Simulation summary

Task: estimate the PBEsol+D3(BJ) result for InAlAsSb in R3m.
Answer: heat of formation -0.11 eV atom⁻¹

Q: What does DFT (r2SCAN) give for tetragonal magnesium tin oxide (MgSnO₂) in P4/nmm (remark: doubtful: it includes the strain energy of another functional's geometry)?
A: The heat of formation is -2.00 eV atom⁻¹.

Q: What does optB88-vdW give for NaCl-type tin telluride?
A: The heat of formation is -0.31 eV atom⁻¹.
Measurements on it find a formation enthalpy of -60.7 kJ/mol (298 K).

Task: estimate the DFT (r2SCAN) result for rhombohedral LuSnPBr in R3m (remark: doubtful: it includes the strain energy of another functional's geometry).
Answer: heat of formation -0.97 eV atom⁻¹

Task: estimate the DFT (LDA) result for monoclinic indium gallium arsenide (InGa₂As₃) in Pm (ordered Pm structure with 44% unlike-atom pairs).
Answer: heat of formation -0.27 eV atom⁻¹

Task: estimate the DFT (PBEsol) result for Zr2InSi in P63/mmc.
Answer: heat of formation -0.46 eV atom⁻¹

Q: What does DFT (PBE) give for Nb2S5 in I4/mmm (remark: doubtful: it includes the strain energy of another functional's geometry)?
A: The heat of formation is -0.56 eV atom⁻¹.

Q: What does vdW-DF-C09 give for AlB3N3Sb in Pmm2?
A: The heat of formation is -0.26 eV atom⁻¹.